Computed values

Calculations on ordered ZnSe0.5Te0.5 [#160] (under uniaxial strain of +3% in the [0001] direction, other dimensions fixed) with GLLB-SC yield a theoretical bandgap energy of 0.91 eV. When unstrained ZnSe0.5Te0.5 (alloy, F-43m) is measured, the band gap is 2.12 eV.

With DFT (r2SCAN), we obtain for ordered Ta0.25Nb0.75C [#25] (biaxial ε∥ = +1.2%, (100) plane) a theoretical bandgap energy of 0.00 eV.

Calculations on Cs2IBr [Fm-3m] (+1.6% biaxial strain in the (001) plane) with PBEsol0 yield a theoretical bandgap energy of 5.67 eV.

With HSE06+D4, we obtain for ThCu2N2 [#147] (pressure: 6 GPa) a theoretical bandgap energy of 1.98 eV.

Calculations on W3Ge2Si4 [#139] (biaxial ε∥ = +0.75%, (001) plane) with DFT-PBEsol yield a theoretical bandgap energy of 0.00 eV.

With DFT-PBEsol, we obtain for Al8Ni4Co3Rh [#123] (under uniaxial strain of +2.4% in the [001] direction, other dimensions fixed) a theoretical bandgap energy of 0.00 eV.

With DFT-PBE, we obtain for a sheet of PbI2 a theoretical bandgap energy of 2.50 eV.

With DFT-PBE, we obtain for Fe2Co3Pt3 [Fmmm] a theoretical bandgap energy of 0.00 eV.

With DFT-PBEsol, we obtain for Zn3SSe2 [I-4m2] (-3% uniaxial strain along [001], other dimensions held) a theoretical bandgap energy of 1.55 eV.

Calculations on AuScO2 [P63/mmc] (+1.5% biaxial strain in the (0001) plane) with hybrid DFT (HSE06) (remark: doubtful: the step to a band edge, which was taken from another method's bands, may not hold here) yield a theoretical bandgap energy of 3.25 eV.

Calculations on K6Si2O7 [#14] with DFT-PBEsol yield a theoretical bandgap energy of 3.64 eV.

Calculations on cristobalite-type BAsO4 [I-4] with HSE06@PBE yield a theoretical bandgap energy of 6.50 eV.